First-principles data

- monoclinic NbNaS6 in Cc, neutral helium interstitial, relative to the pure elements, supercell of 32 atoms: SCAN (remark: doubtful: it includes the strain energy of another functional's geometry) defect formation enthalpy ΔHf 0.20 eV
- trigonal PdPt2Te6 in P-31m: r2SCAN (remark: doubtful: it includes the strain energy of another functional's geometry) ΔHf -0.41 eV per atom
- monoclinic Ag3ScAs2O7N in Cm, dopants far apart: optPBE-vdW net spin magnetization integrated over the cell 2 μB, maximum local spin moment 0.490 μB
- cubic GaCoTaLi in F-43m: PBEsol ΔHf -0.34 eV per atom
- cubic InNiCoHf in F-43m: PET-OMat-S (machine-learned potential) V/N 15.4 Å³/atom
- hexagonal Al5Co2 in P6_3/mmc, ruthenium substitutional on aluminum (next to 6 Al and 6 Co), sublattice concentration 1/20: r²SCAN+rVV10 energy of substitution 1.10 eV
- GaAl2B2N5 in Imm2: r²SCAN+SOC effective mass of electrons 0.42 mₑ
- (100) tetragonal ordered CdSe0.8Te0.2 surface in I-4, 4.9 Å thin film: r²SCAN+D3(BJ) ionization potential 5.84 eV
- SrZrPd2 in P4/mmm, (110) surface, 4.8 Å film: MACE-MPA-0 (machine-learned potential) specific surface energy 0.73 J/m²
- (100) tetragonal Zn2Ni5As surface in I4/mmm, 5.4 Å thin film: HSE06 vacuum work function 4.62 eV
- AgGa2Se4 in P-42m, In substituting for Ag, 1 in 4: vdW-DF3-opt2 (remark: doubtful: it includes the strain energy of another functional's geometry) energy of substitution -1.61 eV
- (0001) hexagonal Sn3Au2 surface in P6_3/mmc, 6.6 Å thin film: r2SCAN specific surface energy 0.56 J/m²
- (100) monoclinic HgLi2HF6 surface in C2/m, 8.4 Å thin film: HSE06 vacuum work function 8.16 eV
- orthorhombic Co2Si in Pnma, iron substitutional on silicon, sublattice concentration 1/8: HSE06 (remark: doubtful: the cells may be in different spin or electronic states, so their differences needn't come from the stated change) density of states within about 0.4 eV of the Fermi energy 0.240 states/eV per atom, spin polarization around the Fermi energy -1.62 %, net spin magnetization integrated over the cell 22.75 μB, maximum local spin moment 3.260 μB
- In2Te5(II) in C2/c, sheet, 2 layers: rVV10 E_vac − E_CBM 4.30 eV
- (001) SrSi2-type BaSi2 surface, 15.0 Å thin film: PBEsol vacuum work function 3.36 eV
- tetragonal TaFr2OCl5 in I4mm, tellurium substitutional on chlorine (site 2 of 2), sublattice concentration 1/20: PBEsol net spin magnetization integrated over the cell 1 μB, maximum local spin moment 0.477 μB
- (101) tetragonal Ga2Sr3O6 surface in I4/mmm, 3.8 Å thin film: MS1 ionization potential 5.28 eV
- rhombohedral ordered Cs2S0.5Se0.5 in R-3m, neutral sulfur vacancy, relative to the pure elements, supercell of 24 atoms: PBEsol defect formation enthalpy ΔHf 3.76 eV
- trigonal Mn3Nb6O11 in P-3m1, neutral native niobium interstitial, 40-site supercell: r²SCAN+rVV10 (remark: not the ground state; doubtful: the moment doesn't fit the electron count, so bands are partly filled on this k-mesh) net spin magnetization integrated over the cell 28.62 μB, maximum local spin moment 4.340 μB
- (11-20) hexagonal Zn2Ca2SiGe surface in P-6m2, 4.2 Å thin film: HSEsol ionization potential 3.40 eV
- orthorhombic Al12NiRu in Amm2, neutral aluminum vacancy (next to 10 Al and 1 Ni), 42-site supercell: HSE06 density of states within about 0.4 eV of the Fermi energy 0.304 states/eV per atom
- (10-10) hexagonal In3AgAu2Ca3 surface in P-62m, 13.7 Å thin film: r2SCAN avg. NN distance rNN 2.930 angstrom, film thickness t from the outermost nuclear positions 12.19 angstrom, minimum nearest-neighbour distance 2.851 angstrom
- tetragonal In4AuPd in P4/mmm: PET-OMat-S (machine-learned potential) ΔHf -0.34 eV per atom